TiP4 (space group C2/c) was studied in PBEsol, where its average DOS within approximately ±0.4 eV of the Fermi level equals 0.492 states/eV per atom.
A (101̄0) surface slab of VNi₃ (≈8 Å thick, Ni → Co substitution at the outermost Ni sites) was studied in PBEsol (remark: doubtful), where its net spin moment equals 0.12 Bohr magnetons per atom.
Al incorporated on the Ga sublattice in LaPdGa (space group P31m, No. 157) (1 in every 9 substituted) was studied in r2SCAN, where its length of lattice vector a equals 7.292 Å, its cell length c equals 4.242 Å, its average of the 6 shortest interatomic distances from the doping site equals 2.774 Å and its relative change in mean atomic volume equals 0.168 %.
P incorporated on the O sublattice (site 1 of 2) in ruthenium tetracarbonyl (space group Ibam, No. 72) (1 in every 16 substituted) was studied in rVV10, where its substitution energy E_sub equals 4.83 eV.
Within B1WC, Cl substituting for F in SrCuF4 (space group I4/mcm) (1 in 16) (remark: doubtful) is found to have a calculated largest energy gap near the Fermi level of 3.651 eV.
The (010) surface of TaSiC2 (space group Cm) (8.1 Å film) was studied in r²SCAN+SOC (remark: doubtful: it includes the strain energy of another functional's geometry), where its γ_surf equals 2.05 J m⁻².
Within PET-OMat-S (machine-learned potential), YHf2Rh3 (space group P4/mmm) is found to have an elastic tensor component C44 of 41.56 GPa, a polycrystalline Poisson's ratio ν (Hill average) of 0.363, a vL (polycrystal) of 4.139 km/s, a polycrystalline shear wave velocity of 1.917 km/s and a Debye temperature (elastic) of 243.1 K.
The (100) surface of Cu8GaAl2 (space group P-1) (10.6 Å film) was studied in vdW-DF3-opt2, where its E_vac − EF equals 4.72 eV.
A neutral Pd-on-Te antisite in CrPd5Te (space group P4/mmm) (28-atom cell) was studied in PBEsol+DMFT (remark: not the ground state), where its maximum PM-phase persistent d-shell moment equals 4.304 μB and its largest instantaneous d-shell magnetic moment equals 4.398 μB.
Zn substituting for Si in TcSi (space group P213) (1 in 16) was studied in r²SCAN+SOC, where its average DOS within approximately ±0.4 eV of the Fermi level equals 0.665 states/eV per atom.
A (100)-oriented surface of UCoP₂ (space group P4/nmm, No. 129) (3.6 Å slab) was studied in r2SCAN (remark: doubtful), where its γ_surf equals 1.39 J m⁻².
Within PBEsol, Fe incorporated on the Cu sublattice in RhCu₂Al₄ (space group Cmmm, No. 65) (1 in every 8 substituted) (remark: doubtful) is found to have a total spin magnetic moment of the cell of 0.281 μB and a largest on-site spin moment of 0.264 μB.
Sn incorporated on the Ta sublattice (site 2 of 2) in HfTa₂NbC₄ (space group Pmm2, No. 25) (1 in every 8 substituted) was studied in PBEsol, where its average DOS within approximately ±0.4 eV of the Fermi level equals 0.297 states/eV per atom.
Au₂CuAgS₈ (space group P2, No. 3) was studied in PBEsol, where its formation energy equals -0.07 eV per atom.
Sc₅InN₆ (space group Pmmm, No. 47) was studied in LDA, where its calculated largest energy gap near the Fermi level equals 0.338 eV and its calculated E_gap (HOMO-LUMO) equals 0.338 eV.
Within HSE06, a (112̄0)-oriented surface of Na₂ThF₆ (space group P3̄1m, No. 162) (11.3 Å slab) is found to have a mean nearest-neighbour (NN) spacing of 2.209 Å, a slab thickness between the outermost nuclei of 9.248 Å and a minimum distance between any two atoms of 2.129 Å.
Within PBEsol, FeCoGa (space group I4mm, No. 107) is found to have an elastic tensor component C12 of 142.6 GPa, an elastic tensor component C13 of 169.3 GPa, an elastic tensor component C33 of 212.7 GPa, an elastic tensor component C44 of 124.8 GPa, a largest on-site spin moment of 2.244 μB and a polycrystalline Poisson's ratio ν (Hill average) of 0.341.
A sheet of Fe2Ga2S5 (space group P63/mmc) (1 layer) was studied in HISS (remark: not the ground state; doubtful), where its electron affinity equals 3.30 eV.
Within HSE06, P incorporated on the N sublattice (next to 4 Hf, 1 Mo and 1 Ti) in Hf₂TiMoN₂ (space group Amm2, No. 38) (1 in every 8 substituted) is found to have an average DOS within approximately ±0.4 eV of the Fermi level of 0.392 states/eV per atom.
Within r2SCAN, the (100) surface of Ti2Co (space group I4/mcm) (11.6 Å film) is found to have an E_vac − EF of 2.97 eV.
Within PBEsol, a (110)-oriented surface of Mg₅IrPd₄ (space group P4/mmm, No. 123) (9.0 Å slab) is found to have an E_vac − EF of 4.17 eV.
Within r2SCAN, Si incorporated on the Ge sublattice in Sc₄Ge₂O (space group I4/mmm, No. 139) (1 in every 10 substituted) is found to have a substitution energy E_sub of 0.30 eV.
Within PET-OMAD-S (machine-learned potential), Zn incorporated on the Cu sublattice in ZrRh₂Cu (space group P4/mmm, No. 123) (1 in every 8 substituted) is found to have a substitution energy E_sub of -0.53 eV.
Within HSE06, a neutral vacancy on the Mo sublattice in HfZrMoN₃ (space group P6̄m2, No. 187) (48-site supercell, all Δμ = 0 relative to the elemental phases) (remark: doubtful: it includes the strain energy of another functional's geometry) is found to have a ΔEf of 0.26 eV.
The (100) surface of Pd2SeS3 (space group P21) (17.3 Å film) was studied in r²SCAN+rVV10 (remark: doubtful: it includes the strain energy of another functional's geometry), where its γ_surf equals 0.76 J m⁻².
A sheet of GeTe was studied in HISS, where its calculated largest energy gap near the Fermi level equals 2.674 eV and its calculated E_gap (HOMO-LUMO) equals 2.674 eV.
Within PBEsol, a (110)-oriented surface of YNpSb₂ (space group P4/mmm, No. 123) (6.1 Å slab) is found to have an average DOS within approximately ±0.2 eV of the Fermi level of 2.008 states/eV per atom, a near-EF spin polarization of 96.96 % and a largest on-site spin moment of 3.682 μB.
Ag incorporated on the Cd sublattice (next to 4 S) in Mg₂Cd₃S₄Te (space group I4̄m2, No. 119) (1 in every 15 substituted) was studied in r2SCAN (remark: doubtful), where its total spin magnetic moment of the cell equals 0.996 μB.
Within SevenNet-0 (machine-learned potential), a (110)-oriented surface of SnSi₂Ge₃ (space group Cmc2₁, No. 36) (7.9 Å thick hydrogen-passivated film) is found to have a γ (relative to bulk and molecular H₂) of 0.108 J m⁻².
Ti incorporated on the vanadium sublattice (site 3 of 4) in V₂Nb₂C₃Si (space group P3m1, No. 156) (8.33% Ti-doped) was studied in r2SCAN, where its average DOS within approximately ±0.4 eV of the Fermi level equals 0.510 states/eV per atom.
ZrNi₂Cu (space group I4/mmm, No. 139) was studied in r2SCAN, where its atomic volume equals 13.3 Å3/atom.
A (112̄0) surface slab of BaCdOS (film thickness ~8 Å, plane indexed on the ordered lattice, Pb replacing the outermost Ba atoms) was studied in PBEsol, where its calculated Eg^dir equals 2.459 eV.